First-principles data

Calculations on Ti4O (Pm-3m) with MACE-MPA-0 (machine-learned potential) (remark: without LO-TO splitting) yield a top zone-centre optical mode of 381 cm-1. Calculations on MnP-type NiGe (+1.6% biaxial strain in the (010) plane) with DFT-r2SCAN (remark: without LO-TO splitting) yield a top zone-centre optical mode of 271 cm-1. With DFT-PBEsol, we obtain for WGeSi (F222) (remark: without LO-TO splitting) a top zone-centre optical mode of 346 cm-1. Calculations on Zn3YMg2 (P4/mmm) with HSE12s (remark: without LO-TO splitting) yield a top zone-centre optical mode of 244 cm-1. With DFT-PBEsol, we obtain for B19 PtV (+1.6% uniaxial strain along [010], other dimensions held) (remark: without LO-TO splitting) a top zone-centre optical mode of 258 cm-1. Calculations on ordered In0.5Ga0.25Al0.25Sb (R3m) with DFT-PBEsol (remark: without LO-TO splitting) yield a top zone-centre optical mode of 309 cm-1. With DFT-PBEsol, we obtain for ScYSbAsO8 (I-4m2) (remark: without LO-TO splitting) a top zone-centre optical mode of 871 cm-1. With DFT-HSE06, we obtain for GaNiLa2 (P4/mmm) (remark: without LO-TO splitting) a top zone-centre optical mode of 124 cm-1.